Simulation summary

With the single-layer tool (HSE06, on r2SCAN+rVV10's structure), we obtain for InGa2Te3 (C2/m) a band gap E_g of an isolated single layer at the HSE06 level of 2.02 eV.

With B3LYP, we obtain for Rh16(BSO2)(BO3)15 (P1) a formation energy per atom of -1.81 eV/atom.

With r2SCAN+U, we obtain for CaAgMo2O8 (P21) a bulk modulus B of 67 GPa.

With r²SCAN, we obtain for a neutral Bi vacancy (V(Bi)) in thallium bismuth sulfide (TlBiS2) (R-3m) (Bi-rich) an energy of formation of 2.90 eV.

With r²SCAN, we obtain for BeB2O4 (R-3) a crystallographic density D_x of 3.16 g/cc, a formation energy with respect to competing phases of -25 meV atom⁻¹ and a cohesive energy of 6.64 eV/atom.

With HSE06, we obtain for Sr2OsO6 (P42/mnm) a theoretical electronic band gap of 2.15 eV.

With r2SCAN+U, we obtain for double perovskite Sr2CoUO6 a η_OER of 0.53 V, a reaction free energy of the OH* → O* step of 1.76 eV, an OH adsorption free energy of 0.27 eV and an absolute deviation of the OH* → O* reaction free energy from 1.6 eV of 0.16 eV.

Calculations on KCu7W8O32 (C2) with r2SCAN+U yield a bulk modulus B of 135 GPa.

Calculations on a (111)-oriented Nd3CuO6 surface (C2/m) with r²SCAN yield a surface energy per unit area of 0.74 J m-2.

With r²SCAN, we obtain for HfTaSi (P-62m) a formation energy per atom of -0.65 eV/atom.

Calculations on a (151)-oriented Sc2W5B7 surface (Cmcm) with r²SCAN yield a surface energy per unit area of 2.90 J m-2.

Calculations on Y2O2(O2) (C2/m) with the study of doping limits (r2SCAN, against HSE06's band edges) yield a Fermi-level limit for hole doping, measured upward from the top of the valence band of 0.15 eV.

With r²SCAN, we obtain for Be2Ge2As3P (C2) a crystallographic density D_x of 4.54 g/cc, a formation energy with respect to competing phases of 3 meV atom⁻¹ and a cohesive energy of 3.68 eV/atom.

Calculations on a (130)-oriented C49 titanium disilicide surface (Cmcm) with r²SCAN yield a surface energy per unit area of 1.73 J m-2.

Calculations on a neutral N vacancy (V(N)) in LiB3N (P-3m1) with r²SCAN yield a ΔM_tot per vacancy of 1 μB.

Calculations on CuNb7S16 (Pmma) with a learned potential, harmonic, on a structure that the potential relaxed and DFT didn't yield a lowest Γ-point optical phonon frequency from a machine-learned potential (negative if imaginary) of -118 1/cm, a highest Γ-point phonon frequency without LO-TO splitting (machine-learning potential) of 408 1/cm, a phonon ω_min over cell-doubling q (ML potential, < 0 if imaginary) of -118 1/cm, a most negative phonon frequency (MLIP, 0 if no imaginary modes) of -118 1/cm and a maximum phonon frequency (machine-learning potential) of 408 1/cm.